Calculated properties

HSE predicts that C on O's site next to Ti on Zr's site in monoclinic ZrO2 (space group P21/c) has a metastable (−1/−2) thermodynamic transition level above the valence band edge of 2.84 eV and a metastable (−1/−2) thermodynamic transition level below the conduction band edge of 2.37 eV.
PBE0 gives the Si-La pair (Si_Hf–La_Hf) in monoclinic HfO2 a metastable (+1/0) thermodynamic transition level above the valence band edge of 0.71 eV.